## gas-phase dissociative electron attachment e⁻ + ZnMe(OEt) → ZnMe + OEt⁻
B2GP-PLYP-D3(BJ)//ωB97X-D3(BJ) results
remark: not checked against measurements
thermochemical threshold E<sub>th</sub>(0 K): 2.13 eV

## gas-phase dissociative electron attachment e⁻ + InMe2(OCH2CF3) → InMe(OCH2CF3) + CH3⁻
ωB97M-V//ωB97X-D3(BJ) results
remark: not checked against measurements
thermochemical threshold E<sub>th</sub>(0 K): 2.69 eV

## dissociative (e,2e) reaction of gas-phase GeF<sub>2</sub>Br<sub>2</sub> leading to neutral GeFBr<sub>2</sub> and the F⁺ ion
CCSD(T)//ωB97X-D3(BJ) results
remark: not checked against measurements
thermochemical threshold E<sub>th</sub>(0 K): 22.52 eV

## dissociative (e,2e) ionization of gas-phase W(CO)<sub>2</sub>(NO) to CO⁺ and neutral W(CO)(NO)
CCSD(T)//ωB97X-D3(BJ) results
remark: not checked against measurements; some of this molecule's thresholds have a large triples correction; spin-contaminated
thermochemical threshold E<sub>th</sub>(0 K): 15.83 eV

## gas-phase dissociative electron attachment e⁻ + SiMe2Br2 → SiMe2Br + Br⁻
PBE0-D3(BJ)//ωB97X-D3(BJ) results
remark: not checked against measurements
thermochemical threshold E<sub>th</sub>(0 K): 0.81 eV

## the gas-phase dissociative ionization e⁻ + InBrI → InI + Br⁺ + 2 e⁻
ωB97M-V//ωB97X-D3(BJ) results
remark: not checked against measurements
thermochemical threshold E<sub>th</sub>(0 K): 13.20 eV

## dissociative (e,2e) reaction of gas-phase SiHCl<sub>2</sub>Br leading to neutral SiHCl<sub>2</sub> and the Br⁺ ion
r²SCAN-D4//ωB97X-D3(BJ) results
remark: not checked against measurements
thermochemical threshold E<sub>th</sub>(0 K): 15.70 eV

## the gas-phase dissociative electron attachment e⁻ + AlCl3(PMe3) → AlCl2(PMe3) + Cl⁻
B2GP-PLYP-D3(BJ)//ωB97X-D3(BJ) results
remark: not checked against measurements
thermochemical threshold E<sub>th</sub>(0 K): 1.77 eV